Computed values

| Compound | Space group | System | Method | Result |
|---|---|---|---|---|
| lead titanate | No. 35 | under +1% of biaxial strain in the (110) plane | DFT (PBE) | cell parameter a 5.415 Å; unit-cell parameter b 5.481 Å; c 4.802 Å |
| Ti3Hf2C2N3 | I4/mmm | P substituting for C, 25% P | DFT (PBE) | cell parameter a 3.228 Å; c 22.12 Å; ⟨d⟩ from the doped site to its 6 NNs 2.343 Å; ΔV_atom/V_atom 5.903 % |
| lanthanum oxyselenide | No. 164 | hafnium at the lanthanum position (Hf_La), 1 in 12 | DFT (PBEsol) | cell parameter a 4.015 Å; c 7.045 Å; ⟨d⟩ from the doped site to its 4 NNs 2.072 Å; ΔV_atom/V_atom -2.247 % |
| CsPbI3 | I4/mcm | S substituting for I (4-fold site), 8.33% S | DFT (PBE) | cell parameter a 8.646 Å; c 12.95 Å; ⟨d⟩ from the doped site to its 2 NNs 2.641 Å; ΔV_atom/V_atom -4.549 % |